Computed values

CeO₄Ra₂ (Pbam) | r²SCAN | electron mass (along c) 20 m_e
NbO₉RbSi₃ (P-6c2) | r²SCAN | electron mass (along c) 1.2 m_e
BaCaCuO₃ (C2/m) | r²SCAN | electron mass (along b) 0.70 m_e | electron mass (normal to the bc plane) 5.9 m_e
Cs3KAg2As2 (Pm) | r²SCAN+rVV10 | electron mass (along b) 0.31 m_e | electron mass (at 12° from a) 0.51 m_e | electron mass (at 12° from the normal to the ab plane) 0.69 m_e
AsSF (P21/m) | r²SCAN+rVV10 | electron mass (along b) 0.27 m_e | electron mass (at 17° from [101]) 0.92 m_e | electron mass (at 13° from [10−1]) 2.1 m_e
Ba2YF7 (Pnma) | r²SCAN | electron mass (along a) 0.55 m_e | electron mass (along c) 0.61 m_e | electron mass (along b) 0.61 m_e
AgCsF₆Sn (P312) | r²SCAN | electron mass (in the ab plane) 0.62 m_e | electron mass (along c) 0.81 m_e
AcNpSe₄Tl₂ (P2/m) | r²SCAN+rVV10 | electron mass (along b) 0.78 m_e | electron mass (at 6° from a) 1.6 m_e | electron mass (at 6° from the normal to the ab plane) 4.1 m_e
Br₆ReTl₂ (P-1) | r²SCAN+rVV10 | electron mass (along [01−1]) 0.73 m_e | electron mass (at 10° from [111]) 12 m_e | electron mass (at 16° from the normal to the bc plane) 41 m_e
CsF₄O₁₀P₃Ti₂ (P2/c) | r²SCAN | electron mass (along b) 5.0 m_e | electron mass (along c) 5.5 m_e
Br₄GeK₂ (Fdd2) | r²SCAN+rVV10 | electron mass (along a) 1.4 m_e | electron mass (along b) 1.8 m_e | electron mass (along c) 2.7 m_e
Na3AuO2 (Ibam) | r²SCAN | electron mass (along c) 1.0 m_e | electron mass (along a) 1.2 m_e | electron mass (along b) 2.4 m_e
Br₂F₂HgK₂ (I4/mmm) | r²SCAN+rVV10 | electron mass (in the ab plane) 0.61 m_e | electron mass (along c) 0.39 m_e
Be₂Na₂O₄Zn (C2/m) | r²SCAN | electron mass (at 12° from [10−1]) 0.40 m_e | electron mass (along b) 0.44 m_e | electron mass (at 29° from [101]) 0.50 m_e
AsCa₄ISe₂ (P2/m) | r²SCAN+rVV10 | electron mass (along b) 0.29 m_e | electron mass (along [101]) 0.31 m_e | electron mass (along [10−1]) 1.9 m_e
C₁₅H₁₇NO₂ (P-1) | r²SCAN+rVV10 | electron mass (at 15° from the normal to the ac plane) 9.4 m_e | electron mass (at 22° from [1−10]) 11 m_e | electron mass (at 17° from c) 29 m_e
Cl₈K₂MnTl (P-1) | r²SCAN+U+rVV10 | electron mass (along [10−1]) 1.2 m_e | electron mass (at 9° from [111]) 14 m_e | electron mass (at 18° from the normal to the ac plane) 35 m_e
CaFeLaO₆V (Pc) | r²SCAN+U | electron mass (at 26° from the normal to the bc plane) 3.0 m_e | electron mass (along b) 3.1 m_e | electron mass (at 6° from [10−1]) 3.3 m_e
AgGa(SeO4)2 (C2/m) | r²SCAN | electron mass (along b) 0.34 m_e | electron mass (at 3° from a) 0.47 m_e | electron mass (at 3° from the normal to the ab plane) 0.52 m_e
GeMg₃N₄Sr (Cm) | r²SCAN | electron mass (along b) 0.20 m_e | electron mass (at 20° from c) 0.29 m_e | electron mass (at 20° from the normal to the bc plane) 0.44 m_e
gamma-Hf(H₂PO₄)(PO₄)·2H₂O | r²SCAN+rVV10 | electron mass (along a) 1.8 m_e | electron mass (along b) 5.1 m_e
AuCl₈Fe₂Tl (P-1) | r²SCAN+U+rVV10 | electron mass (at 2° from [1−10]) 7.1 m_e | electron mass (at 6° from [101]) 38 m_e
F₄KRh (P2₁/c) | r²SCAN | electron mass (along b) 2.6 m_e | electron mass (along c) 3.0 m_e
ClFeO₄Se (P4/nmm) | r²SCAN+U | electron mass (in the ab plane) 9.1 m_e | electron mass (along c) 33 m_e